Compound; Symmetry; System; Functional; Remark; Result; experiment
Cu2As; P4/nmm, tetragonal; (001) surface, 5.9 Å thick layer; PET-MAD-S 1.6 (machine-learned potential); -; surface energy per unit area 0.70 J/m²; -
GaAl2P3; I-4m2, tetragonal; (100) surface, 7.7 Å thick layer; DFT-LDA; -; CBM depth below vacuum 4.45 eV; -
nickel metavanadate (NiV2O6); C2/m, monoclinic; 2D slab, 2L; rev-vdW-DF2; -; cleavage energy Ecl 0.28 J/m²; -
K3BaSe2Cl; P4/mmm, tetragonal; -; HSE06 hybrid DFT; -; "computed largest gap near EF 1.877 eV; computed energy gap between occupied and unoccupied states 1.877 eV"; -
α-quartz beryllium fluoride; -; (0001) surface, 10.6 Å thick layer; DFT-LDA; -; ionization potential (IP) 9.22 eV; -
Mn3Ga; P6_3/mmc, hexagonal; -; DFT-LDA; -; volume per atom 10.9 Å^3/atom; -
ordered Sc0.5Al0.5N; Pmmn, orthorhombic; (010) surface, 10.9 Å thick layer; DFT (PBEsol); -; "⟨dNN⟩ 2.079 Å; film thickness measured between the outermost atomic centers 8.750 Å; shortest interatomic distance 2.032 Å"; -
ordered PtSe1.25Te0.75; P3m1, trigonal; neutral antisite Te on the Pt sublattice (site 1 of 4), cell size N_atoms = 36; revTPSS; doubtful: the average over energy may be far from the value at the Fermi level itself, and can even change the other way; electronic density of states near the Fermi level (within about 0.4 eV) 0.333 states/eV per atom; -
RuCuAl4; R-3m; -; PET-MAD-S 1.6 (machine-learned potential); -; bulk modulus K 113 GPa; -
Hf2TaNbRe2; C2/m, monoclinic; -; DFT (PBEsol); -; volume per atom 18.0 Å^3/atom; -
ordered ZrSe1.5S1.5; Pm, monoclinic; 2D slab, 1-layer; PET-OMat-S+D3(BJ) (machine-learned potential); -; cleavage energy Ecl 0.39 J/m²; -
ordered MoS1.5Se0.5; P2_1/m, monoclinic; 2D slab, 2L; r2SCAN+D3(BJ); -; ionization potential (IP) 5.21 eV; -
ordered Sn0.5Ge0.5O2; Cmmm, orthorhombic; -; DFT (PBEsol); -; "cell parameter a 6.451 Å; b lattice parameter 6.562 Å; lattice parameter c 3.058 Å; theoretical density 6.552 g/cc; ⟨dNN⟩ 1.929 Å; shortest interatomic distance 1.884 Å"; -
In2BP2As; I-4m2, tetragonal; -; PET-MAD-S 1.6 (machine-learned potential); -; volume per atom 21.1 Å^3/atom; -
Ti3Cr2N5; C2/m, monoclinic; -; PET-OMat-S (machine-learned potential); -; "polycrystalline shear modulus in the Voigt-Reuss-Hill approximation 127.8 GPa; modulus of elasticity (Hill average) 323.0 GPa; Poisson's ratio (Voigt–Reuss–Hill average) 0.263; longitudinal sound velocity vl (polycrystalline) 8.370 km/s; aggregate shear-wave velocity VS 4.744 km/s; Debye temperature derived from elastic moduli 747.2 K"; -
akimotoite (magnesium metasilicate); R-3, rhombohedral; -; GW (G0W0@PBE); -; computed band gap 9.15 eV; MgSiO3 (enstatite, Pbca): band gap = 8.8 eV (300 K, normal-incidence specular reflectance)